First-principles data

Compound	Space group	System	Theory	Result
Ir$_{6}$NiRu intermetallic	Cmmm, #65	-	MACE-MPA-0 (machine-learned potential)	volume 14.0 Å³/atom
B5PBi2Sb2	I-4m2	-	PET-OMAD-S (machine-learned potential)	shear modulus (Hill average) 65.80 GPa; Young's modulus (Hill average) 161.3 GPa; elastic constant C11 202.3 GPa; elastic constant C12 35.03 GPa; elastic constant C13 57.81 GPa; elastic constant C33 176.5 GPa
Zr3Ta5N8	Amm2	on the lattice of Ta5Nb3N8	DFT (r2SCAN)	mean distance to the nearest neighbour 2.193 Å; mean distance from the Zr site to its 6 nearest neighbours 2.223 Å
In2SnSi3O11	P1	-	rev-vdW-DF2	formation energy -2.20 eV/atom
Ba4Ge3O10	I4/mmm	-	rigid-ion Morse (force field)	volume 13.1 Å³/atom
LiVSe$_{2}$ (lithium vanadium selenide)	R3m, #160	-	DFT (r2SCAN)	electron effective mass 1.05 m_e
PtCu$_{2}$Al$_{3}$ intermetallic	P4/mmm, #123	-	optB88-vdW	density of states within about 0.2 eV of the Fermi level 0.245 states/eV per atom
YIn5AlN7	R3m	+1% biaxial strain in the (0001) plane	evGW0@r2SCAN	calculated smallest direct gap 1.254 eV